Formula	Symmetry	Theory	Result
orthorhombic Sr2GeO4	Fddd, no. 70	DFT-r2SCAN	mean Bader basin volume (Sr) 17.7 Å³; mean Bader basin volume (Ge) 8.3 Å³; mean Bader basin volume (O) 17.1 Å³
orthorhombic Cr3GeN	Cmcm, no. 63	DFT-r2SCAN	mean Bader basin volume (Cr) 10.8 Å³; mean Bader basin volume (Ge) 19.0 Å³; mean Bader basin volume (N) 10.0 Å³